Simulation summary

## amorphous phase of InGaZnO4 (3 K/ps quench), O atom (bonded to 1 In, 1 Ga and 1 Zn; 2.67 Å from the defect) at interstitial H (charge +1; as a hydroxyl; nearest metals Zn at 2.5 Å, Zn at 2.6 Å, In at 2.7 Å, Zn at 2.9 Å and Zn at 3.0 Å)
LAK on r2SCAN geometries results
remark: such values missed their lab check; a learned potential made the glass
¹⁷O QCC (C_Q): 4.66 MHz